Computed values

According to BEEF-vdW, NaCuAgPS4 (I-4) has an electron effective mass m* of 0.26 m_0.

According to r2SCAN meta-GGA, Sc2AlP3 (#21) (remark: doubtful) has an electron effective mass m* of 2.36 m_0.